First-principles data

compound & system & theory & remark & E_CBM - E(1+/1−) [eV] \\
\hline
Cl on O's site in amorphous InGaZnO4 of low density (5.24 g/cm³) & at an O site originally bonded to Zn at 1.99 Å, Zn at 2.00 Å, In at 2.05 Å, In at 2.16 Å & r²SCAN & a learned potential made the glass; not checked against measurements; one site in one model; the ion has left its site, so it's more like an interstitial near a neutral vacancy; includes a lasting rearrangement of the glass; in a larger cell the conduction band may take its electrons & -0.90 \\